Q: What does r2SCAN meta-GGA give for an O atom (bonded to 2 Ga and 1 Zn; 3.45 Å from the defect) at interstitial H (charge -1; as a hydroxyl; nearest metals Ga at 2.3 Å, In at 2.4 Å, Ga at 2.4 Å, Ga at 2.6 Å and In at 3.0 Å) in a-InGaZnO4 (remark: not checked against measurements; a learned potential made the glass; metals trap two of the electrons, and in HSE06 such forms are almost never as stable as charge +1; includes a lasting rearrangement of the glass; without the cell's charged background, about 0.2 eV higher per unit of positive charge; with the core hole its sign may differ)?
A: The O 1s XPS binding energy shift (initial-state approximation) referenced to the mean of all O sites in the defect-free film is -0.09 eV and the O 1s binding energy shift without final-state effects, relative to the same atom in the absence of the defect is -0.18 eV.